Simulation summary

formula  symmetry  case  theory  result
Pb15TiO17  Pmm2  -  r²SCAN+rVV10  convex hull distance ΔE_hull 5 meV per atom; cohesive energy E_c 4.49 eV per atom; density ρ 9.25 g/cc; formation energy with SOC -1.360 eV per atom
La2O2(O2)  C2/m  (11-1) surface, ending in O over O and La  DFT-r2SCAN  calculated band gap energy at the crystal face 3.62 eV
ErZn2  Imma  (001) surface, ending in 2 Zn over Er  DFT-r2SCAN  out-of-plane displacement of outer zinc atoms (positive away from the slab centre) -0.12 Å
PNF2  Cmc2_1  N on the F site (NF), at the defect's most favorable μ limit  r²SCAN+rVV10 with HSE06 band edges  formation energy with the Fermi level at midgap 4.25 eV